Calculated properties

[MACE-MPA-0+D3(BJ) (machine-learned potential)] monoclinic Rb₂CdZn₂O₄ [No. 12]: K0 = 52 GPa
[WC] CsRbHgTe [F-43m]: K0 = 14 GPa
[HSE] LuRhF6 [R-3] (remark: doubtful: it relaxed to a cell whose proportions differ from the given one's by over 8%): K0 = 13 GPa
[GGA-PBEsol] orthorhombic SnCd₂Te₃ [No. 40]: K0 = 52 GPa
[SevenNet-0 (machine-learned potential)] cubic Ba₄O₃F [No. 221]: K0 = 57 GPa
[GGA-PBEsol] tetragonal ScTiAu₂ [No. 123]: K0 = 133 GPa
[PET-MAD-S 1.6 (machine-learned potential)] Mo2RhCu [Pmmm]: K0 = 231 GPa
[HISS] tetragonal BaHgIn₃ [No. 119]: K0 = 40 GPa
[GGA-PBEsol] tetragonal BaMg₄Ga₂Sn [No. 123]: K0 = 42 GPa
[r²SCAN] monoclinic Na₄Ni₃Pd₃ [No. 8] (remark: doubtful): K0 = 54 GPa
[GGA-PBEsol] tetragonal PtNiCoAl₃ [No. 99]: K0 = 190 GPa
[SevenNet-l3i5 (machine-learned potential)] orthorhombic V₃Ag [No. 65]: K0 = 142 GPa
[MACE-MPA-0 (machine-learned potential)] tetragonal TiRuIr₆ [No. 123]: K0 = 358 GPa
[MACE-MPA-0 (machine-learned potential)] hexagonal SrNiP [No. 187]: K0 = 72 GPa
[r²SCAN] chalcopyrite BeSiN₂: K0 = 236 GPa
[MACE-MPA-0 (machine-learned potential)] orthorhombic NbRuIrMo [No. 47]: K0 = 248 GPa
[PET-OMat-S (machine-learned potential)] rhombohedral Al₄NP₂As [No. 160]: K0 = 87 GPa
[GGA-PBEsol] tetragonal Ti₄Cr₄C₃N [No. 107]: K0 = 259 GPa
[GGA-PBEsol] orthorhombic TiAgAl [No. 71]: K0 = 122 GPa
[GGA-PBEsol] MgRh3B [Pm-3m]: K0 = 198 GPa
[HSE] trigonal BaSrPd₂As₂ [No. 164]: K0 = 67 GPa
[r²SCAN] monoclinic Ag₂Pd₂Ni [No. 10] (remark: doubtful): K0 = 142 GPa
[GGA-PBEsol] triclinic Cs₄TlI₃Cl₂ [No. 1]: K0 = 11 GPa
[PET-OMat-S (machine-learned potential)] trigonal Sc₂HfN₃ [No. 164]: K0 = 215 GPa
[PET-OMat-S (machine-learned potential)] monoclinic GaIn₃As₂BiSb [No. 8]: K0 = 41 GPa
[AFQMC] cubic CaO [No. 216]: K0 = 77 GPa [expt.: CaO (rocksalt (B1), Fm-3m): bulk modulus = 110 GPa (approximate value)]
[PET-OMat-S (machine-learned potential)] orthorhombic HfZr₂CN₂ [No. 71]: K0 = 234 GPa
[GGA-PBEsol] hexagonal W₃Te₄ [No. 176]: K0 = 71 GPa
[N12] Ga2AlNP2 [Imm2]: K0 = 111 GPa
[GGA-PBEsol] tetragonal Ru₄Ni₂Al₅Ga [No. 139]: K0 = 201 GPa
[PET-OMat-S (machine-learned potential)] orthorhombic TiTa₃Si₂ [No. 42]: K0 = 194 GPa
[PET-MAD-S 1.6 (machine-learned potential)] Rb2Li4PSb [Pmm2]: K0 = 18 GPa